Simulation summary

With r2SCAN, we obtain for H-exposed Si(001) with incorporated Sb at Δμ_H = −0.2 eV a surface energy of 0.520 J/m², a clearing potential of -1.06 eV, a distance to a phase boundary of 0.032 eV and a segregation energy of -1.34 eV.